Computed values

SbAlN2 (space group R-3m, No. 166)
functional: BLYP
near-Fermi-level density of states (DOS, window half-width ≈ 0.2 eV): 0.125 states/eV per atom